| crystal | space group | system | experiment | functional | remark | result |
|---|---|---|---|---|---|---|
| Sc4HfZrSi2O14 | Cm | - | - | DFT (LDA) | - | effective mass of electrons 2.16 m₀ |
| Ta$_3$Ru$_5$B$_2$ | No. 127 | -3.6% uniaxial deformation along [110], cell otherwise fixed | - | DFT (PBE) | - | average nearest-neighbor distance 2.310 Å; distance from boron to the closest atom in its first coordination shell 2.159 Å; largest B–ligand distance in the first coordination shell 2.203 Å |
| NbW$_3$Se$_8$ | No. 44 | sheared by +1.5% between the [001] and [010] axes | - | TPSS | doubtful | electronic DOS in a window of about ±0.4 eV centered on the Fermi energy 0.263 states/eV per atom |
| Mg$_4$As$_2$S | No. 156 | - | - | DFT (PBE) | doubtful: it includes the strain energy of another functional's geometry | formation energy from the elements -0.60 eV per atom |
| tetragonal BiOCl | No. 129 | - | band gap = 3.19 eV | PBE+D3(BJ) | - | theoretical band-gap energy 2.65 eV |
| MnPtTe2 | Pmma | - | - | DFT (r2SCAN) | doubtful: it relaxed to a cell whose proportions differ from the given one's by over 8% | electronic DOS in a window of about ±0.2 eV centered on the Fermi energy 0.551 states/eV per atom; spin polarisation near the Fermi level -10.14 %; largest on-site spin moment 4.223 μB |
| vacancy-ordered double perovskite Cs$_2$SnBr$_6$ | - | - | - | DFT (LDA) | - | formation energy from the elements -1.73 eV per atom |
| Rb2ZnPtCl6 | P-3m1 | - | - | DFT (PBEsol) | doubtful: a missing or small moment may come from starting with too little spin, or none | formation energy from the elements -1.16 eV per atom |
| SbBN$_2$ | No. 156 | - | - | rev-vdW-DF2 | doubtful | c 15.21 Å |
| sulvanite-type Cu$_3$NbTe$_4$ | - | - | - | MACE-MPA-0+D3(BJ) (machine-learned potential) | - | cell volume per atom 25.2 Å^3/atom |
| Cs2Ag2TiSe4 | P42/mcm | - | - | DFT (PBEsol) | - | incompressibility 26 GPa |
| CsSi$_3$VO$_9$ | No. 188 | - | - | DFT (r2SCAN) | - | net magnetic moment μ 0.00 Bohr magnetons per atom |